DFT results

bare (110) face of tungsten, NH3 adsorbed on a full inhibitor layer of aniline (bound by aniline → C6H6N* + ½ H2; 2.7 per nm²), A = 1.48 nm², P = 10 Pa by transition-state theory on optB88-vdW//r²SCAN+rVV10 (remark: r2SCAN+rVV10 missed its lab check on layers' densities and losses; includes a rearrangement of the surface) -> log10 of the equilibrium fractional coverage of the molecular (non-dissociated) precursor state at 250 °C, ignoring its reactions -10.3
OH-covered Cu2O(100) (5.6 bridging OH per nm²), a model for native Cu oxide, bis(ethylcyclopentadienyl)ruthenium adsorbed on a full inhibitor layer of 3-hexyne (bound by hexyne + H* → C6H11*; 2.8 per nm²), less one molecule per cell,, A = 1.43 nm², P = 10 Pa by transition-state theory on HSE06-D3(BJ)//r²SCAN+rVV10 (remark: not checked against measurements; with estimated vibrations) -> log10 of the equilibrium fractional coverage of the molecular (non-dissociated) precursor state at 250 °C, ignoring its reactions -3.6